When Zr5Al (Cmmm) is calculated with r²SCAN, the ρ_calc is 6.124 g/cm³, the ⟨d_NN⟩ is 3.099 angstrom, the lattice constant a is 4.424 angstrom, the b-axis lattice constant is 13.45 angstrom, the length of lattice vector c is 4.404 angstrom and the average distance from Zr to its 8 nearest neighbors is 3.110 angstrom. When CdSiCl6 (R-3) is calculated with GGA-PBEsol, the compression modulus is 32 GPa. We ran DFT-LDA on Ba3CdTa2O9 (P-3m1) and found that its theoretical electronic band gap is 3.54 eV. We ran GGA-PBEsol on MgCdZnO3 (Cm) (remark: doubtful) and found that its static dielectric constant is 9.3.